DFT results

crystal	case	functional	remark	result
V_S in free-standing monolayer GeS (puckered)	-	rev-vdW-DF2	an unsure charge correction; such values missed their lab check	transition level ε(-1/-2) measured from the VBM 2.22 eV; transition level ε(-1/-2) measured down from the CBM -0.57 eV; (-1/-2) charge transition level relative to the vacuum level -2.93 eV
short-circuited W(110)/wurtzite Al0.75Sc0.25N(0001)/W(110) capacitor	8 cation planes thick, ordered alloy with zigzag chains of the rarer cation, bcc W strained to fit the film, abrupt single-domain model, planes counted from the interface that the polarization points away from	r2SCAN+rVV10	not checked against measurements; the electrode is strained by up to 6.7%	electronic density of states D(EF) in cation layer 1 0.029 per eV per cation; electronic density of states D(EF) in cation layer 2 0.0020 per eV per cation; electronic density of states D(EF) in cation layer 3 0.00024 per eV per cation; electronic density of states D(EF) in cation layer 4 3.2e-05 per eV per cation; electronic density of states D(EF) in cation layer 5 9.1e-05 per eV per cation; electronic density of states D(EF) in cation layer 6 0.00071 per eV per cation
clean (001) surface of monoclinic HfO2	ordered monolayer of the alcohol C8H18O (R-OH → RO* + H*, R = octyl, H* on a surface anion), molecular coverage 2.53 nm⁻², 2 per periodic cell	optB88-vdW on rev-vdW-DF2 geometries	not checked against measurements	energy change per molecule on reaction of the gas with the uncoated surface (negative if energy is released) -3.05 eV
interstitial O2 molecule in a-InZnO with In:Zn = 1:3	referenced to O2 gas with the Fermi level at the bottom of the conduction band, in the configuration beside a void that for defect charge 0 is triplet O2, one oxygen atom bonded to no metal and the other to zinc at 2.27 Å	HSE06 (relaxed in HSE06)	a learned potential made the glass; not checked against measurements, and a related check on crystals missed; without dispersion; one site in one model	defect formation energy, q = 0 1.42 eV; defect formation energy, q = -1 0.50 eV
isolated neutral Cl–Sb diatomic system	b = 0 trajectory on the lowest electronic state found, as a function of relative translational energy	scalar-relativistic MP2	not checked against measurements	distance of closest approach at 1 eV 1.833 Å; distance of closest approach at 3 eV 1.757 Å; distance of closest approach at 10 eV 1.602 Å; distance of closest approach at 30 eV 1.389 Å; distance of closest approach at 100 eV 1.097 Å; distance of closest approach at 300 eV 0.828 Å
wurtzite Zn0.67Mg0.33O containing 4.17 at.% calcium relative to total cations	zero stress, one Zn30Mg16Ca2O48 special quasirandom structure (SQS)	r2SCAN+rVV10	-	effective coordination number around Zn 4.0; average bond length of Zn 1.974 Å; effective coordination number around Mg 4.0; average bond length of Mg 1.964 Å; effective coordination number around Ca 4.0; average bond length of Ca 2.188 Å
amorphous InGaZnO4 (a-InGaZnO4)	O atom (of a hydroxyl; neighbours Zn at 1.96 Å (which has 5 O), Zn at 2.10 Å (4 O), In at 2.25 Å (5 O); H at 0.978 Å; 0.98 Å from the defect) at interstitial H (charge -1; as a hydroxyl; nearest metals Zn at 2.4 Å, In at 2.6 Å, In at 2.6 Å, Zn at 2.8 Å and In at 3.2 Å)	LAK ΔSCF on r2SCAN geometries	a learned potential made the glass; it may ionize in a larger cell; metals trap two of the electrons, and in HSE06 such forms are almost never as stable as charge +1; includes a lasting rearrangement of the glass; without the cell's charged background, about 0.2 eV higher per unit of positive charge	XPS chemical shift ΔEb of the O 1s level relative to its mean in the defect-free film 1.43 eV
bare RuAl(110)	surface Ru atom (bonded to 6 Al and 4 Ru, and to S of the adsorbate; 0.1 Å above the adsorbate-free surface's top heavy atom; one of 2 alike) beside intact adsorbed H2S, coverage 1.00 per nm²	PBEsol ΔSCF on r2SCAN+rVV10 geometries	its lab check passed, but had no case like this; at best metastable, as a reacted form is lower	ΔEB(Ru 3d5/2) relative to the substrate line 0.15 eV